Relaxed structures from a DFT study of an ordered monolayer of the aminosilane C10H17NSi (O-H* + R-SiMe2(NMe2) → O-SiMe2R* + HNMe2, R = phenyl) on 4H-SiC(0001), with one OH on each top Si atom

They can include metastable forms, forms that only their symmetry keeps from distorting, and reference structures, such as a clean host or a free molecule. Many lattices were held, and may come from another functional. Learned potentials proposed many of the starting structures, and made any amorphous part.

A slab (48 C, 36 H, 8 O and 34 Si atoms), relaxed in rev-vdW-DF2 with the first 24 atoms held:
126
Lattice="-5.3259 9.2248 0 -5.3259 -3.0749 0 0 0 36" pbc="T T F"
H -2.663 -1.537 1
H -5.326 0 1
H 0 0 1
H -2.663 1.538 1
H -5.326 3.075 1
H -7.989 4.613 1
H -2.663 4.613 1
H -5.326 6.15 1
C -2.663 -1.537 2.098
C -5.326 0 2.098
C 0 0 2.098
C -2.663 1.537 2.098
C -5.326 3.075 2.098
C -7.989 4.612 2.098
C -2.663 4.612 2.098
C -5.326 6.15 2.098
Si -4.438 -1.537 2.729
Si -1.775 0 2.729
Si -4.438 1.537 2.729
Si -7.101 3.075 2.729
Si -1.775 3.075 2.729
Si -4.438 4.612 2.729
Si -7.101 6.15 2.729
Si -4.438 7.687 2.729
C -4.435 -1.538 4.623
C -1.775 0.001 4.625
C -4.439 1.538 4.623
C -7.1 3.071 4.627
C -1.775 3.073 4.628
C -4.438 4.613 4.623
C -7.1 6.149 4.627
C -4.44 7.687 4.622
Si -5.325 -3.073 5.257
Si -2.661 -1.537 5.261
Si -5.322 -0.002 5.258
Si -2.666 1.537 5.259
Si -5.323 3.077 5.26
Si -7.991 4.608 5.253
Si -2.667 4.609 5.264
Si -5.324 6.15 5.26
C -5.324 -3.068 7.146
C -5.32 -0.002 7.147
C -2.669 1.535 7.15
C -7.994 4.605 7.136
C -5.322 3.082 7.151
C -2.669 4.607 7.16
C -5.322 6.15 7.152
C -7.984 7.688 7.155
Si -3.546 0 7.804
Si -6.21 1.539 7.768
Si -0.899 1.544 7.785
Si -8.873 3.076 7.805
Si -3.549 3.062 7.811
Si -6.229 4.618 7.783
Si -8.87 6.14 7.779
Si -6.203 7.692 7.784
C -6.209 1.541 9.642
C -3.539 -0.009 9.723
C -0.907 1.555 9.674
C -3.553 3.048 9.742
C -8.87 3.07 9.726
C -6.244 4.627 9.669
C -8.86 6.137 9.666
C -6.184 7.703 9.684
Si -5.3 -3.033 10.255
Si -5.326 0.014 10.282
Si -7.972 1.516 10.282
Si -5.361 3.085 10.263
Si -5.327 6.141 10.292
Si -7.957 7.665 10.269
Si -2.648 1.51 10.408
Si -8.005 4.619 10.391
O -5.143 -2.848 11.896
O -5.313 0.101 11.939
O -7.86 1.417 11.944
O -5.563 3.131 11.912
O -7.785 7.538 11.918
O -5.341 6.03 11.963
O -2.473 1.419 12.073
O -8.039 4.659 12.057
H -5.471 4.059 12.243
H -6.184 0.398 12.289
H -0.596 0.664 12.305
H -7.374 2.195 12.305
H -6.175 6.413 12.33
H -8.635 7.296 12.352
H -5.598 7.749 13.639
H -4.226 -0.843 13.694
Si -2.874 1.241 13.716
Si -8.407 4.607 13.707
H -3.922 3.435 13.793
H -5.165 2.168 13.926
H -3.372 5.201 14.024
H -2.536 -1.17 14.235
C -4.163 2.464 14.239
H -6.984 2.65 14.186
C -4.792 8.161 14.249
C -3.369 -0.461 14.261
H -10.243 6.173 14.295
H -6.818 0.727 14.392
C -8.032 2.914 14.384
H -5.458 4.541 14.421
C -1.526 1.731 14.976
C -7.294 5.546 14.952
C -6.553 0.013 15.171
C -5.978 5.118 15.185
H -3.691 -0.354 15.309
H -4.119 2.552 15.335
H -4.896 7.767 15.274
H -8.123 2.995 15.478
H -8.948 6.592 15.901
H -1.452 -0.205 15.962
C -1.217 0.857 16.038
C -7.916 6.255 16
C -5.995 0.492 16.356
C -5.322 5.349 16.395
H -5.81 1.562 16.479
H -4.314 4.955 16.549
C -5.948 -1.759 17.216
C -7.255 6.534 17.198
C -5.682 -0.398 17.386
C -5.957 6.067 17.409
H -0.387 0.604 18.013
H -7.774 7.099 17.979
H -5.242 -0.03 18.316
H -5.446 6.252 18.358

A slab (48 C, 36 H, 8 O and 34 Si atoms), relaxed in rev-vdW-DF2 with the first 24 atoms held:
126
Lattice="-5.3259 9.2248 0 -5.3259 -3.0749 0 0 0 36" pbc="T T F"
H -2.663 -1.537 1
H -5.326 0 1
H 0 0 1
H -2.663 1.538 1
H -5.326 3.075 1
H -7.989 4.613 1
H -2.663 4.613 1
H -5.326 6.15 1
C -2.663 -1.537 2.098
C -5.326 0 2.098
C 0 0 2.098
C -2.663 1.537 2.098
C -5.326 3.075 2.098
C -7.989 4.612 2.098
C -2.663 4.612 2.098
C -5.326 6.15 2.098
Si -4.438 -1.537 2.729
Si -1.775 0 2.729
Si -4.438 1.537 2.729
Si -7.101 3.075 2.729
Si -1.775 3.075 2.729
Si -4.438 4.612 2.729
Si -7.101 6.15 2.729
Si -4.438 7.687 2.729
C -4.437 -1.536 4.624
C -1.774 -0.001 4.623
C -4.439 1.538 4.623
C -7.101 3.072 4.625
C -1.775 3.074 4.628
C -4.438 4.613 4.624
C -7.101 6.148 4.628
C -4.44 7.688 4.623
Si -5.325 -3.072 5.257
Si -2.662 -1.537 5.261
Si -5.324 0.001 5.261
Si -2.664 1.534 5.256
Si -5.325 3.077 5.258
Si -7.991 4.608 5.255
Si -2.665 4.611 5.264
Si -5.324 6.15 5.261
C -5.323 -3.065 7.147
C -2.666 1.529 7.142
C -5.325 3.082 7.148
C -7.994 4.604 7.14
C -5.324 0.003 7.155
C -2.667 4.608 7.161
C -5.324 6.15 7.156
C -7.986 7.687 7.156
Si -3.549 0 7.805
Si -6.212 1.546 7.781
Si -0.899 1.546 7.789
Si -8.875 3.075 7.808
Si -3.548 3.055 7.792
Si -6.229 4.617 7.786
Si -8.87 6.139 7.781
Si -6.204 7.696 7.782
C -3.544 -0.009 9.725
C -6.207 1.562 9.673
C -0.905 1.561 9.683
C -3.545 3.037 9.692
C -6.243 4.629 9.677
C -8.859 6.135 9.67
C -3.546 6.142 9.734
C -6.186 7.713 9.679
Si -5.299 -3.028 10.26
Si -5.328 0.023 10.301
Si -5.327 3.108 10.269
Si -2.649 4.58 10.272
Si -5.332 6.154 10.289
Si -7.958 7.667 10.265
Si -2.652 1.51 10.402
Si -8.002 4.615 10.397
O -5.139 -2.842 11.903
O -7.862 1.321 11.925
O -5.264 3.276 11.927
O -7.778 7.545 11.914
O -5.336 0.138 11.955
O -5.367 6.085 11.96
O -2.519 1.42 12.075
O -7.997 4.671 12.057
H -5.588 4.169 12.203
H -6.182 0.542 12.273
H -0.576 0.686 12.321
H -3.34 3.953 12.286
H -6.195 6.508 12.302
H -8.616 7.274 12.353
H -4.254 -0.89 13.668
Si -2.892 1.185 13.719
Si -8.377 4.57 13.704
H -5.575 7.742 13.664
H -5.18 2.197 13.937
H -7.059 2.519 13.86
H -3.471 5.228 14.003
H -2.572 -1.241 14.227
C -3.397 -0.523 14.245
H -3.883 3.4 14.188
C -8.008 2.851 14.292
H -10.189 6.155 14.313
C -4.753 8.141 14.259
C -4.183 2.359 14.351
H -5.453 4.496 14.387
H -6.829 0.68 14.468
C -1.541 1.658 14.984
C -7.267 5.499 14.959
C -6.579 -0.063 15.225
C -5.947 5.074 15.165
H -3.729 -0.418 15.29
H -4.844 7.744 15.284
H -4.2 2.21 15.442
H -7.919 2.869 15.389
H -1.462 -0.307 15.909
H -8.906 6.538 15.945
C -1.236 0.754 16.021
C -7.871 6.203 16.021
C -6.044 0.379 16.436
C -5.263 5.305 16.36
H -4.249 4.92 16.49
H -5.879 1.447 16.599
C -5.984 -1.897 17.221
C -7.186 6.479 17.207
C -5.736 -0.541 17.44
C -5.881 6.018 17.388
H -0.425 0.44 17.995
H -7.691 7.038 18.001
H -5.35 6.204 18.326
H -5.314 -0.2 18.389

A slab (48 C, 36 H, 8 O and 34 Si atoms), relaxed in rev-vdW-DF2 with the first 24 atoms held:
126
Lattice="-5.3259 9.2248 0 -5.3259 -3.0749 0 0 0 36" pbc="T T F"
H -2.663 -1.537 1
H -5.326 0 1
H 0 0 1
H -2.663 1.538 1
H -5.326 3.075 1
H -7.989 4.613 1
H -2.663 4.613 1
H -5.326 6.15 1
C -2.663 -1.537 2.098
C -5.326 0 2.098
C 0 0 2.098
C -2.663 1.537 2.098
C -5.326 3.075 2.098
C -7.989 4.612 2.098
C -2.663 4.612 2.098
C -5.326 6.15 2.098
Si -4.438 -1.537 2.729
Si -1.775 0 2.729
Si -4.438 1.537 2.729
Si -7.101 3.075 2.729
Si -1.775 3.075 2.729
Si -4.438 4.612 2.729
Si -7.101 6.15 2.729
Si -4.438 7.687 2.729
C -4.438 -1.536 4.623
C -1.775 -0.003 4.624
C -4.439 1.538 4.623
C -7.101 3.072 4.624
C -1.775 3.073 4.628
C -4.438 4.614 4.623
C -7.101 6.149 4.628
C -4.439 7.688 4.624
Si -5.324 -3.072 5.258
Si -2.665 -1.538 5.262
Si -5.324 0 5.26
Si -2.664 1.533 5.256
Si -5.325 3.078 5.257
Si -7.99 4.608 5.256
Si -2.665 4.612 5.262
Si -5.324 6.15 5.261
C -5.323 -3.066 7.146
C -2.665 1.528 7.142
C -5.323 3.084 7.147
C -7.991 4.603 7.142
C -5.323 0.003 7.153
C -2.667 4.609 7.157
C -5.323 6.152 7.154
C -7.992 7.684 7.157
Si -3.549 0 7.806
Si -6.211 1.547 7.776
Si -0.898 1.545 7.788
Si -8.875 3.075 7.806
Si -3.545 3.057 7.789
Si -6.224 4.619 7.789
Si -8.871 6.132 7.789
Si -6.211 7.697 7.776
C -3.545 -0.007 9.729
C -6.203 1.565 9.663
C -0.903 1.559 9.681
C -3.536 3.043 9.689
C -8.871 3.068 9.729
C -6.229 4.634 9.681
C -8.862 6.117 9.689
C -6.203 7.715 9.662
Si -5.313 -3.04 10.259
Si -5.332 0.023 10.294
Si -7.968 1.512 10.265
Si -5.313 3.11 10.26
Si -5.332 6.173 10.295
Si -7.969 7.662 10.264
Si -2.652 1.518 10.401
Si -7.977 4.593 10.402
O -5.186 -2.888 11.909
O -5.363 0.114 11.948
O -7.829 1.363 11.92
O -5.186 3.261 11.91
O -5.363 6.264 11.949
O -7.83 7.513 11.919
O -2.526 1.467 12.072
O -7.852 4.542 12.074
H -6.2 0.545 12.255
H -0.577 0.721 12.315
H -5.903 3.796 12.315
H -3.339 4.094 12.316
H -6.199 6.695 12.256
H -8.666 7.168 12.314
H -4.277 -0.716 13.629
H -4.278 5.435 13.631
Si -2.904 1.311 13.722
Si -8.23 4.386 13.724
H -5.227 2.152 13.983
H -5.228 8.301 13.981
H -2.599 -1.119 14.112
H -7.926 1.956 14.116
C -3.412 -0.4 14.22
H -4.099 3.503 14.216
C -3.413 5.75 14.222
H -9.426 6.577 14.217
C -4.239 2.43 14.363
C -9.567 5.505 14.363
H -6.655 0.75 14.579
H -6.659 6.902 14.589
C -1.527 1.713 14.986
C -6.854 4.789 14.99
H -3.711 -0.373 15.278
C -6.472 -0.048 15.3
H -3.713 5.779 15.28
C -6.474 6.102 15.307
H -4.209 2.262 15.452
H -9.538 5.337 15.452
H -1.537 -0.298 15.79
H -6.86 2.775 15.787
C -1.245 0.736 15.962
C -6.569 3.809 15.962
C -5.873 0.28 16.518
C -5.874 6.428 16.524
H -5.597 1.313 16.73
H -5.6 7.461 16.74
C -0.625 1.046 17.173
C -5.947 4.116 17.173
C -5.609 -0.71 17.463
C -5.607 5.435 17.467
H -0.424 0.253 17.9
H -5.744 3.322 17.897
H -5.139 -0.452 18.416
H -5.135 5.69 18.419

A slab (32 C, 16 H, 8 O and 32 Si atoms), relaxed in rev-vdW-DF2 with the first 24 atoms held:
88
Lattice="-5.3259 9.2248 0 -5.3259 -3.0749 0 0 0 36" pbc="T T F"
H -2.663 -1.537 1
H -5.326 0 1
H 0 0 1
H -2.663 1.538 1
H -5.326 3.075 1
H -7.989 4.613 1
H -2.663 4.613 1
H -5.326 6.15 1
C -2.663 -1.537 2.098
C -5.326 0 2.098
C 0 0 2.098
C -2.663 1.537 2.098
C -5.326 3.075 2.098
C -7.989 4.612 2.098
C -2.663 4.612 2.098
C -5.326 6.15 2.098
Si -4.438 -1.537 2.729
Si -1.775 0 2.729
Si -4.438 1.537 2.729
Si -7.101 3.075 2.729
Si -1.775 3.075 2.729
Si -4.438 4.612 2.729
Si -7.101 6.15 2.729
Si -4.438 7.687 2.729
C -4.438 -1.538 4.624
C -1.776 -0.001 4.625
C -4.438 1.538 4.626
C -7.1 3.073 4.626
C -1.775 3.074 4.625
C -4.437 4.613 4.625
C -7.102 6.148 4.625
C -4.439 7.686 4.625
Si -2.663 -1.539 5.258
Si -5.326 0 5.259
Si -0.001 0 5.258
Si -2.664 1.537 5.261
Si -5.324 3.076 5.262
Si -7.989 4.61 5.259
Si -2.662 4.611 5.26
Si -5.327 6.149 5.26
C -5.326 0.001 7.149
C -0.001 0.001 7.149
C -7.99 4.607 7.15
C -7.99 7.684 7.149
C -7.986 1.535 7.152
C -2.664 1.535 7.153
C -5.322 3.079 7.154
C -5.329 6.149 7.152
Si -6.214 -1.534 7.789
Si -3.551 -0.005 7.79
Si -6.209 1.542 7.791
Si -3.547 3.074 7.799
Si -6.217 4.612 7.795
Si -8.878 6.144 7.786
Si -3.554 6.144 7.789
Si -6.215 7.69 7.789
C -6.208 -1.526 9.689
C -3.546 -0.011 9.691
C -6.205 1.547 9.687
C -3.541 3.07 9.706
C -6.219 4.615 9.699
C -8.874 6.14 9.684
C -3.557 6.138 9.686
C -6.21 7.698 9.691
Si -5.315 -3.061 10.297
Si -5.314 0.014 10.304
Si -7.981 1.534 10.31
Si -2.649 1.523 10.308
Si -5.321 3.078 10.32
Si -7.993 4.597 10.307
Si -5.326 6.155 10.304
Si -7.979 7.673 10.301
O -5.198 0.069 11.969
O -2.512 1.444 11.97
O -5.355 3.033 11.981
O -7.976 4.529 11.977
O -2.64 4.568 11.979
O -10.523 6.219 11.967
O -5.279 6.177 11.977
O -7.863 7.598 11.968
H -3.383 -1.887 12.397
H -6.026 0.358 12.41
H -0.703 0.378 12.392
H -3.354 1.196 12.411
H -7.703 2.357 12.367
H -5.073 3.869 12.408
H -8.878 4.53 12.367
H -6.129 6.497 12.361

A slab (28 C, 20 H, 5 O and 21 Si atoms), relaxed in rev-vdW-DF2 with the first 15 atoms held:
74
Lattice="-5.3259 -6.1498 0 2.663 -4.6124 0 0 0 36" pbc="T T F"
H -2.663 -7.687 1
H 0 -6.149 1
H -2.663 -4.612 1
H 0 -3.075 1
H 0 0 1
C -2.663 -7.687 2.098
C 0 -6.15 2.098
C -2.663 -4.612 2.098
C 0 -3.075 2.098
C 0 0 2.098
Si -1.775 -9.225 2.729
Si -1.775 -6.15 2.729
Si 0.888 -4.612 2.729
Si -1.775 -3.075 2.729
Si 0.888 -1.538 2.729
C -1.778 -9.222 4.624
C -4.438 -7.685 4.625
C -1.778 -6.15 4.624
C 0.89 -4.616 4.624
C -1.774 -3.079 4.624
Si -2.661 -10.758 5.264
Si -2.665 -7.685 5.263
Si -0.002 -6.155 5.252
Si -2.669 -4.614 5.261
Si 0.005 -3.076 5.253
C -0.005 -6.158 7.137
C 0.008 -3.075 7.138
C -2.659 -10.756 7.16
C -2.665 -7.685 7.157
C -2.673 -4.616 7.154
Si -3.546 -9.215 7.807
Si -0.897 -7.691 7.801
Si -3.548 -6.159 7.817
Si -0.888 -4.613 7.758
Si -0.889 -1.54 7.763
C -0.884 -4.615 9.633
C -0.886 -1.546 9.639
C -3.54 -9.21 9.72
C -0.894 -7.692 9.715
C -3.544 -6.162 9.745
Si 0.015 -6.139 10.247
Si -2.635 -4.614 10.28
Si -0.003 -3.08 10.269
Si -0.013 -0.017 10.295
Si -2.649 -7.693 10.431
O 0.135 -6.049 11.911
O -2.376 -4.622 11.94
O -0.005 -3.117 11.919
O -0.041 -0.083 11.945
O -2.532 -7.669 12.093
H -0.68 -5.679 12.321
H 1.745 -5.015 12.27
H -0.887 -3.304 12.308
H -3.148 -4.778 12.522
H -4.336 -5.729 13.705
Si -2.584 -7.965 13.752
H 0.229 -6.796 13.953
H 0.234 -1.543 13.981
H 0.774 -3.219 14.171
C -1.544 -9.417 14.278
H -3.145 -4.552 14.399
C 1.022 -2.174 14.404
C -0.339 -6.426 14.809
C -1.714 -6.71 14.915
H -1.902 -9.612 15.304
H 1.022 -2.076 15.502
H 1.408 -5.481 15.649
C 0.344 -5.693 15.783
C -2.339 -6.309 16.113
H -3.389 -6.55 16.286
C -0.321 -5.253 16.927
C -1.664 -5.588 17.099
H 0.208 -4.673 17.687
H -2.196 -5.281 18.004

A slab (28 C, 20 H, 5 O and 21 Si atoms), relaxed in rev-vdW-DF2 with the first 15 atoms held:
74
Lattice="-5.3259 -6.1498 0 2.663 -4.6124 0 0 0 36" pbc="T T F"
H -2.663 -7.687 1
H 0 -6.149 1
H -2.663 -4.612 1
H 0 -3.075 1
H 0 0 1
C -2.663 -7.687 2.098
C 0 -6.15 2.098
C -2.663 -4.612 2.098
C 0 -3.075 2.098
C 0 0 2.098
Si -1.775 -9.225 2.729
Si -1.775 -6.15 2.729
Si 0.888 -4.612 2.729
Si -1.775 -3.075 2.729
Si 0.888 -1.538 2.729
C -1.773 -9.221 4.625
C -1.777 -6.145 4.625
C 0.889 -4.617 4.624
C -1.779 -3.074 4.626
C 0.89 -1.542 4.624
Si -2.659 -7.682 5.261
Si -5.319 -6.151 5.25
Si -0.006 -6.149 5.264
Si -2.663 -4.61 5.267
Si -0.003 -3.082 5.252
C -5.315 -6.149 7.133
C -0.007 -3.086 7.137
C -2.656 -7.679 7.155
C -0.01 -6.15 7.161
C -2.663 -4.61 7.166
Si -0.883 -7.694 7.821
Si -3.545 -6.144 7.806
Si -0.897 -4.614 7.818
Si 1.774 -3.075 7.752
Si -0.885 -1.536 7.753
C -3.55 -9.225 9.62
C -0.878 -1.535 9.62
C -0.88 -7.695 9.745
C -3.544 -6.141 9.727
C -0.9 -4.612 9.755
Si -2.679 -7.702 10.291
Si 0.037 -6.143 10.3
Si 2.65 -4.606 10.25
Si 0.016 -3.056 10.253
Si -2.672 -4.619 10.445
O -2.698 -10.695 11.911
O 0.033 -2.968 11.922
O -2.843 -7.761 11.95
O 0.249 -6.074 11.951
O -2.754 -4.592 12.106
H 0.738 -2.343 12.234
H -1.7 -2.082 12.244
H 1.716 -4.633 12.274
H -2.323 -8.479 12.374
H -0.979 -6.833 13.488
Si -2.491 -4.857 13.768
H -4.905 -6.704 13.975
H -0.315 -3.743 14.09
C -1.722 -6.482 14.204
H -1.59 -2.508 14.261
H -2.489 -7.245 14.364
C -1.33 -3.555 14.465
C -4.95 -6.025 14.827
C -4.015 -4.975 14.922
H -1.233 -6.303 15.177
H -1.3 -3.684 15.56
H 1.35 -5.516 15.69
C 2.068 -4.701 15.807
C -1.384 -8.831 16.11
H -0.65 -8.04 16.271
C 2.024 -3.893 16.944
C -2.341 -9.045 17.103
H 1.26 -4.055 17.709
H -2.338 -8.421 18.001

A slab (28 C, 20 H, 5 O and 21 Si atoms), relaxed in rev-vdW-DF2 with the first 15 atoms held:
74
Lattice="-5.3259 -6.1498 0 2.663 -4.6124 0 0 0 36" pbc="T T F"
H -2.663 -7.687 1
H 0 -6.149 1
H -2.663 -4.612 1
H 0 -3.075 1
H 0 0 1
C -2.663 -7.687 2.098
C 0 -6.15 2.098
C -2.663 -4.612 2.098
C 0 -3.075 2.098
C 0 0 2.098
Si -1.775 -9.225 2.729
Si -1.775 -6.15 2.729
Si 0.888 -4.612 2.729
Si -1.775 -3.075 2.729
Si 0.888 -1.538 2.729
C -1.777 -9.222 4.625
C -4.436 -7.685 4.625
C -1.778 -6.149 4.625
C 0.89 -4.616 4.624
C -1.775 -3.079 4.626
Si -2.663 -7.685 5.263
Si -0.003 -6.155 5.254
Si -5.323 -6.147 5.261
Si -2.668 -4.613 5.264
Si 0.006 -3.076 5.253
C -0.007 -6.156 7.14
C 0.009 -3.074 7.137
C -2.661 -7.684 7.158
C -5.321 -6.146 7.155
C -2.672 -4.615 7.161
Si -3.542 -9.216 7.799
Si -0.895 -7.688 7.81
Si -3.549 -6.16 7.816
Si -0.888 -4.609 7.765
Si -0.892 -1.54 7.76
C -0.886 -4.606 9.642
C -0.894 -1.541 9.635
C -3.538 -9.213 9.707
C -0.891 -7.686 9.732
C -3.546 -6.166 9.741
Si 0.011 -6.127 10.271
Si -2.638 -4.615 10.297
Si -0.009 -3.07 10.259
Si -0.015 -0.017 10.276
Si -2.649 -7.697 10.428
O 0.097 -5.936 11.924
O -2.429 -4.683 11.946
O -0.052 -3.084 11.913
O -0.067 -0.14 11.943
O -2.586 -7.699 12.095
H 1.654 -4.83 12.246
H -0.698 -5.461 12.277
H -0.034 -2.184 12.299
H -3.188 -4.987 12.481
H -4.348 -5.76 13.726
Si -2.554 -7.982 13.757
H 0.252 -6.824 13.928
H 0.747 -3.213 14.144
H 0.264 -1.502 14.17
C -1.531 -9.442 14.281
H -3.127 -4.583 14.36
C 1.062 -2.204 14.447
C -0.304 -6.457 14.793
C -1.682 -6.728 14.906
H -1.865 -9.618 15.318
H 1.129 -2.21 15.548
H 1.445 -5.525 15.647
C 0.38 -5.733 15.773
C -2.306 -6.328 16.104
H -3.357 -6.564 16.275
C -0.281 -5.293 16.92
C -1.627 -5.616 17.093
H 0.254 -4.722 17.683
H -2.156 -5.307 17.998

A slab (20 C, 10 H, 5 O and 20 Si atoms), relaxed in rev-vdW-DF2 with the first 15 atoms held:
55
Lattice="-5.3259 -6.1498 0 2.663 -4.6124 0 0 0 36" pbc="T T F"
H -2.663 -7.687 1
H 0 -6.149 1
H -2.663 -4.612 1
H 0 -3.075 1
H 0 0 1
C -2.663 -7.687 2.098
C 0 -6.15 2.098
C -2.663 -4.612 2.098
C 0 -3.075 2.098
C 0 0 2.098
Si -1.775 -9.225 2.729
Si -1.775 -6.15 2.729
Si 0.888 -4.612 2.729
Si -1.775 -3.075 2.729
Si 0.888 -1.538 2.729
C -1.776 -9.225 4.625
C -1.775 -6.15 4.625
C 0.888 -4.612 4.625
C -1.775 -3.075 4.625
C 0.888 -1.537 4.625
Si -2.663 -7.687 5.261
Si 0 -6.15 5.258
Si -2.663 -4.613 5.259
Si 0 -3.075 5.259
Si 0.001 0 5.26
C 0 -6.149 7.149
C -2.663 -7.687 7.152
C -5.325 -6.15 7.152
C -2.663 -4.613 7.15
C 0.001 -3.074 7.15
Si -0.887 -7.687 7.789
Si -3.55 -6.15 7.795
Si -0.887 -4.612 7.789
Si 1.776 -3.076 7.792
Si -0.888 -1.538 7.79
C -3.542 -9.226 9.693
C -0.88 -7.686 9.688
C -3.542 -6.15 9.697
C -0.881 -4.613 9.688
C -0.881 -1.539 9.689
Si -2.645 -7.692 10.305
Si -5.311 -6.154 10.311
Si 0.014 -6.149 10.302
Si -2.648 -4.609 10.304
Si 0.015 -3.076 10.304
O -2.504 -7.72 11.969
O -5.202 -6.175 11.973
O 0.13 -6.139 11.97
O -2.529 -4.59 11.97
O 0.131 -3.072 11.969
H -3.363 -7.802 12.435
H -0.74 -6.112 12.423
H 1.924 -4.77 12.419
H -3.397 -4.482 12.416
H -0.739 -3.133 12.416

A slab (32 C, 22 H, 6 O and 25 Si atoms), relaxed in rev-vdW-DF2 with the first 18 atoms held:
85
Lattice="-5.3259 6.1498 0 -5.3259 -3.0749 0 0 0 36" pbc="T T F"
H -2.663 -1.537 1
H -5.326 0 1
H 0 0 1
H -7.989 1.538 1
H -2.663 1.538 1
H -5.326 3.075 1
C -2.663 -1.538 2.098
C -5.326 0 2.098
C 0 0 2.098
C -7.989 1.537 2.098
C -2.663 1.537 2.098
C -5.326 3.075 2.098
Si -4.438 -1.538 2.729
Si -7.101 0 2.729
Si -1.775 0 2.729
Si -4.438 1.537 2.729
Si -7.101 3.075 2.729
Si -4.438 4.612 2.729
C -4.438 -1.539 4.624
C -7.1 -0.001 4.625
C -1.776 0.002 4.623
C -4.437 1.536 4.627
C -7.1 3.073 4.628
C -4.439 4.612 4.625
Si -2.662 -1.536 5.256
Si -5.325 -0.003 5.262
Si -0.003 0.001 5.257
Si -7.99 1.534 5.26
Si -2.662 1.54 5.261
Si -5.323 3.073 5.261
C -2.662 -1.533 7.144
C -0.005 -0.001 7.146
C -5.324 -0.006 7.155
C -7.992 1.531 7.151
C -2.659 1.542 7.154
C -5.322 3.07 7.155
Si -6.216 -1.541 7.803
Si -3.545 0.009 7.791
Si -6.215 1.532 7.785
Si -8.878 3.077 7.769
Si -3.549 3.068 7.811
Si -6.212 4.608 7.783
C -6.213 -1.548 9.719
C -3.54 0.019 9.687
C -6.214 1.528 9.676
C -8.874 3.083 9.65
C -3.545 3.069 9.734
C -6.208 4.604 9.683
Si -2.659 -1.529 10.264
Si -5.318 -0.006 10.288
Si -7.983 1.556 10.292
Si -10.63 3.06 10.287
Si -5.329 3.062 10.308
Si -2.651 1.538 10.395
O -7.922 1.685 11.945
O -10.417 3.001 11.945
O -7.904 4.65 11.93
O -5.289 -0.038 11.955
O -2.629 1.513 12.046
O -5.338 2.992 11.981
H -3.46 -1.338 12.332
H -5.188 0.867 12.323
H -8.768 2.042 12.309
H -6.257 3.02 12.337
H -0.55 -0.263 12.505
Si -2.564 1.621 13.711
H -6.692 0.773 13.91
H -4.623 0.261 14.258
H -4.951 2.017 14.253
H -2.817 -1.323 14.38
C -7.49 0.23 14.413
H -8.401 0.845 14.361
C -1.409 0.329 14.503
C -4.212 1.244 14.507
C -1.846 -0.988 14.75
H -5.131 -1.358 14.922
C -5.495 -2.378 15.056
H -7.227 0.1 15.478
C -6.398 4.251 15.472
H -4.056 1.273 15.6
H -6.759 3.23 15.623
C -10.046 2.877 15.797
C -5.167 4.646 16
H -9.094 3.204 16.222
H -4.56 3.937 16.568

A slab (32 C, 22 H, 6 O and 25 Si atoms), relaxed in rev-vdW-DF2 with the first 18 atoms held:
85
Lattice="-5.3259 6.1498 0 -5.3259 -3.0749 0 0 0 36" pbc="T T F"
H -2.663 -1.537 1
H -5.326 0 1
H 0 0 1
H -7.989 1.538 1
H -2.663 1.538 1
H -5.326 3.075 1
C -2.663 -1.538 2.098
C -5.326 0 2.098
C 0 0 2.098
C -7.989 1.537 2.098
C -2.663 1.537 2.098
C -5.326 3.075 2.098
Si -4.438 -1.538 2.729
Si -7.101 0 2.729
Si -1.775 0 2.729
Si -4.438 1.537 2.729
Si -7.101 3.075 2.729
Si -4.438 4.612 2.729
C -4.438 -1.538 4.623
C -7.101 -0.001 4.626
C -1.774 0.002 4.623
C -4.437 1.534 4.627
C -7.101 3.076 4.623
C -4.438 4.611 4.627
Si -5.326 -3.073 5.258
Si -2.663 -1.534 5.255
Si -5.326 -0.003 5.261
Si -7.987 1.538 5.258
Si -2.661 1.536 5.264
Si -5.326 3.07 5.257
C -5.325 -3.074 7.149
C -2.663 -1.529 7.142
C -7.985 1.54 7.148
C -5.327 3.065 7.146
C -5.327 -0.009 7.154
C -2.661 1.537 7.161
Si -6.212 -1.54 7.811
Si -3.558 0.002 7.801
Si -6.21 1.523 7.797
Si -8.871 3.084 7.776
Si -3.551 3.081 7.783
Si -6.212 4.606 7.771
C -6.209 -1.549 9.731
C -3.561 0.01 9.706
C -6.205 1.512 9.704
C -8.862 3.099 9.666
C -3.547 3.094 9.675
C -6.203 4.599 9.658
Si -2.638 -1.516 10.279
Si -7.981 1.56 10.288
Si -2.668 1.557 10.312
Si -10.626 3.048 10.28
Si -5.317 3.062 10.276
Si -5.324 -0.018 10.393
O -7.9 1.665 11.944
O -10.469 2.905 11.934
O -5.227 3.007 11.946
O -7.788 4.712 11.946
O -2.698 1.648 11.97
O -5.256 -0.057 12.051
H -8.716 2.052 12.341
H -3.491 2.149 12.278
H -5.927 5.551 12.346
H -3.184 -0.949 12.39
H -6.073 2.716 12.363
Si -5.459 -0.147 13.715
H -1.433 0.781 13.783
H -5.061 -2.497 14.296
C -5.941 -1.839 14.343
H -3.373 1.135 14.309
H -3.063 -0.613 14.357
H -5.146 2.78 14.415
C -6.588 1.158 14.495
C -3.816 0.165 14.553
C -6.131 2.462 14.764
H -2.901 2.868 14.854
C -7.848 0.806 15.006
H -6.241 -1.743 15.402
C -6.914 3.383 15.464
H -4.015 0.149 15.64
H -6.543 4.398 15.631
C -8.628 1.709 15.73
C -8.165 3.008 15.954
H -4.27 4.471 16.128
H -8.777 3.722 16.51
